Computed values

crystal	symmetry	system	method	result
Ne63Br	Fm-3m	-	rev-vdW-DF2	volumetric mass density 1.51 g/cm3; signed distance to the hull of all other phases (positive above) 25 meV atom⁻¹; N(EF) 0.24 per eV per atom
ilmenite-type O3SbTl	-	F_O center	the study of a defect in HSE06 (with r2SCAN+rVV10's lattice and size correction)	HSE06 acceptor ionisation energy of the defect, measured from the top of the valence band 2.23 eV; HSE06-calculated depth ΔE of the deepest defect level from the closer of Ec and Ev 1.09 eV; EC − ED of the dopant (HSE06) 1.09 eV
Ni3B (trinickel boride)	Pnma	(110) facet, nonmagnetic calculation	DFT-PBEsol	work function φ 5.3 eV
CoGe8Sn3Te12	P1	-	DFT (r2SCAN)	largest site-resolved magnetic moment 2.16 μ_B; saturation magnetic polarisation Js 0.00 T; absolute DOS spin polarization at EF 0.00 %; energy gain of the FM state over the most stable alternative spin configuration -8 meV per magnetic atom
In3S6Y	P2_1/m	-	r2SCAN+rVV10	direction-averaged CLTE at room temperature (full QHA with r2SCAN) 12.2 ppm/K; percentage of the positive CTE contribution offset by negative-Grüneisen modes at room temperature (r2SCAN) 0.00 %
ordered Tl2Te0.5Se2.5	P-1	-	r2SCAN+rVV10	volumetric mass density 7.49 g/cm3; signed distance to the hull of all other phases (positive above) 55 meV atom⁻¹; cohesive energy (E_coh) 2.78 eV atom⁻¹
As2KMoO8	C2/m	-	r2SCAN+U	volumetric mass density 3.74 g/cm3
RbGeI3 (rubidium germanium iodide)	Pm-3m	-	r2SCAN+rVV10	incompressibility 22 GPa
NSc3Zn	Pm-3m	-	hybrid DFT (HSE06)	theoretical bandgap 0.0 eV
C4SiV6	Cmcm	(001) facet	RPA, on RPBE's structures	RPA adsorption energy of CO -1.82 eV
Ba2PN3	Cmce	-	DFT (r2SCAN)	mean atomic volume 17 Å³/atom
Hf2Si4Ta3	Pnma	-	DFT (r2SCAN)	formation energy -0.8 eV atom⁻¹
Sc3SeTe	P2_1/m	(101) facet	DFT (r2SCAN)	work function φ 3.3 eV
Sr3Ga2O6	R-3c	(01-12) surface	DFT (r2SCAN)	surface energy 1.0 J m-2
BaInO6SbSr	F-43m	-	hybrid DFT (HSE06)	theoretical smallest direct band-gap energy Eg,dir 2.89 eV
ZrSiO4 (zirconium silicate)	I4_1/amd	Ni_i center	DFT (r2SCAN)	binding energy of an extra nickel atom to the host lattice -4.20 eV; volume change on inserting one Ni atom 8.3 Å^3; change in total magnetic moment of the cell on adding one Ni atom 0.00 μ_B